Computed values

compound, system, method, remark, result
regular Si-Si bond with added OH near the interface of nitrided SiO2 on Si(001), 1.2 Å into the Si from interface 1, HISS, one site in one model; one charge is only metastable; a lower structure may be missing; its rebonding leaves an atom further out short of a bond; the defect moves or rebonds away from this site; the same calculation in HSE06 missed its lab check, transition level above valence band of Si (+1/0) 1.59 eV
V_N defect in the interface region of Si4O5N2 on Si(001), "3.0 Å into the amorphous Si4O5N2 from interface 2, at a site bonded to 3 Si", TASK, one site in one model; the defect moves or rebonds away from this site; its rebonding leaves an atom further out short of a bond; the same calculation in HSE06 missed its lab check, transition level above valence band of Si (+1/0) 0.07 eV; transition level above valence band of Si (0/-1) 0.38 eV
V_O defect in the interface region of HfSiO4 on Si(001), "4.0 Å into the amorphous HfSiO4 from interface 1, the upper (001) face of Si against HfSiO4, at a site bonded to 2 Hf + 1 Si", HSE, one site in one model; this method missed its lab check, transition level above valence band of Si (+1/0) 0.93 eV; transition level below conduction band of Si (+1/0) 0.20 eV; transition level above valence band of amorphous HfSiO4 (+1/0) 3.79 eV; transition level below conduction band of amorphous HfSiO4 (+1/0) 2.11 eV
near-interface Si vacancy with added H at Si3N4 on Si(001), 1.2 Å into the Si from interface 1, TASK, one site in one model; one charge is only metastable; the same calculation in HSE06 missed its lab check, transition level above valence band of Si (-2/-3) 2.20 eV
near-interface Si vacancy with added H at HfO2 on Si(001), "3.1 Å into the Si from interface 1, the upper (001) face of Si against HfO2", HISS, one site in one model; the passivant doesn't stay bonded at the defect; includes a wider rearrangement of the stack; its rebonding leaves an atom further out short of a bond; the defect moves or rebonds away from this site; its depth differs with its charge; the same calculation in HSE06 missed its lab check, transition level above valence band of Si (+3/+2) 0.75 eV